According to LAK + Landauer transport, the bcc W(110) / 45.8 O atoms per nm² / bcc W(110) junction (listed from the bottom up, close-packed rows parallel) (remark: the same calculation in r2SCAN missed its lab check on sharp joins of pure metals; an idealized interface; tunneling, so only an order of magnitude; a lower structure may exist) has a specific resistance of 237 fΩ m², a mean electron reflection probability of 99.4 % and a Landauer conductance per area of 0.004197 ×10¹⁵ S/m².
According to PBEsol + Landauer transport, the Σ3(33-2)/(-1 -1 14)[1-10] asymmetric tilt GB in bcc Mo (remark: the same calculation in r2SCAN missed its lab check) has a specific resistance of 0.830 fΩ m², a mean electron reflection probability (incident from the (33-2) grain) of 50.6 %, a mean electron reflection probability (incident from the (-1 -1 14) grain) of 51.6 % and a Landauer conductance per area of 0.6157 ×10¹⁵ S/m².